Si(100)-(2×1), with one H on each dimer atom, surface Si atom (bonded to 3 Si, and to O of the adsorbate; level with the adsorbate-free surface's top heavy atom) beside reacted 2,2,6,6-tetramethyl-3,5-heptanedione (enol) (turned into C11H21O2 (with H from the slab, on Si)), coverage 0.42 per nm² by r2SCAN+rVV10 (remark: other products may be lower) -> d_min(Si–Si) 2.35 Å, longest Si–Si bond length 2.42 Å, bond length between surface Si and adsorbate O 1.66 Å